the SrSnS2 (110) surface (Pmn2_1, #31) (11.7-Å-thick slab) was studied in HSE12, where its computed minimum vertical band gap equals 1.083 eV.
The (110) surface of La4YGa5 (P4/mmm) (7.8 Å film) was studied in AM05, where its electron work function equals 2.83 eV.